Simulation summary

With HSE06 with spin-orbit coupling, we obtain for BeCdSi2As4 (Pc) a HSE06 direct–fundamental gap difference including SOC of 0.27 eV and a SOC-induced band gap narrowing (HSE06) of 0.09 eV.
With HSE06 with spin-orbit coupling, we obtain for Ge$_{2}$Br (P$\bar{3}$m1) a HSE06 direct–fundamental gap difference including SOC of 0.00 eV and a SOC-induced band gap narrowing (HSE06) of 0.13 eV.
With HSE06 with spin-orbit coupling, we obtain for Ag$_{2}$SiAs$_{2}$ (I$\bar{4}$2d) a HSE06 direct–fundamental gap difference including SOC of 0.00 eV and a SOC-induced band gap narrowing (HSE06) of 0.01 eV.
With HSE06 with spin-orbit coupling, we obtain for PtSi2As2 (Pmmn) a HSE06 direct–fundamental gap difference including SOC of 0.49 eV and a SOC-induced band gap narrowing (HSE06) of 0.06 eV.
Calculations on Pt$_{2}$TlS$_{3}$ (P6$_{3}$mc) with HSE06 with spin-orbit coupling yield a HSE06 direct–fundamental gap difference including SOC of 0.00 eV and a SOC-induced band gap narrowing (HSE06) of 0.30 eV.
Calculations on PbSiTe$_{3}$ (Cmc2$_{1}$) with HSE06 with spin-orbit coupling yield a HSE06 direct–fundamental gap difference including SOC of 0.17 eV and a SOC-induced band gap narrowing (HSE06) of 0.26 eV.
Calculations on Pa$_{7}$LiP$_{4}$S$_{12}$ (P1) with HSE06 with spin-orbit coupling yield a HSE06 direct–fundamental gap difference including SOC of 0.03 eV and a SOC-induced band gap narrowing (HSE06) of 0.07 eV.
Calculations on cadmium cyanamide (CdCN$_{2}$) (R$\bar{3}$m) with HSE06 with spin-orbit coupling yield a HSE06 direct–fundamental gap difference including SOC of 0.05 eV and a SOC-induced band gap narrowing (HSE06) of 0.00 eV.
With HSE06 with spin-orbit coupling, we obtain for Sr$_{2}$PI (R$\bar{3}$m) a HSE06 direct–fundamental gap difference including SOC of 0.15 eV and a SOC-induced band gap narrowing (HSE06) of 0.04 eV.
With HSE06 with spin-orbit coupling, we obtain for PdHgS$_{2}$ (P2$_{1}$/c) a HSE06 direct–fundamental gap difference including SOC of 0.37 eV and a SOC-induced band gap narrowing (HSE06) of 0.00 eV.
Calculations on AuAg$_{3}$Br$_{4}$ (P$\bar{4}$2m) with HSE06 with spin-orbit coupling yield a HSE06 direct–fundamental gap difference including SOC of 0.00 eV and a SOC-induced band gap narrowing (HSE06) of 0.14 eV.
With HSE06 with spin-orbit coupling, we obtain for CdLa$_{2}$S$_{4}$ (I$\bar{4}$2d) a HSE06 direct–fundamental gap difference including SOC of 0.00 eV and a SOC-induced band gap narrowing (HSE06) of 0.06 eV.
With HSE06 with spin-orbit coupling, we obtain for PtSr$_{4}$Se$_{3}$ (Pm$\bar{3}$m) a HSE06 direct–fundamental gap difference including SOC of 0.07 eV and a SOC-induced band gap narrowing (HSE06) of 0.40 eV.
Calculations on thallium oxychloride (TlOCl) (Pmmn) with HSE06 with spin-orbit coupling yield a HSE06 direct–fundamental gap difference including SOC of 0.31 eV and a SOC-induced band gap narrowing (HSE06) of 0.00 eV.
Calculations on Au$_{3}$RbCs$_{2}$P$_{2}$ (R$\bar{3}$m) with HSE06 with spin-orbit coupling yield a HSE06 direct–fundamental gap difference including SOC of 0.13 eV and a SOC-induced band gap narrowing (HSE06) of 0.11 eV.